DFT results

We ran r2SCAN on a Ga atom (bonded to 4 O; 3.80 Å from the defect) at interstitial H (charge -1; as H on metal; nearest metals Zn at 1.7 Å, Zn at 1.7 Å, Ga at 3.3 Å, Zn at 3.5 Å and In at 3.7 Å) in InGaZnO4 (amorphous, low density, 5.53 g/cm³) (remark: not checked against measurements; a learned potential made the glass; usually not the lowest form at this charge; without the cell's charged background, about 0.2 eV higher per unit of positive charge; with the core hole its sign may differ) and found that its initial-state Ga 1s core-level binding energy shift relative to the Ga average in the defect-free film is -0.68 eV and its initial-state ΔBE(Ga 1s) vs. the same atom without the defect is 0.00 eV.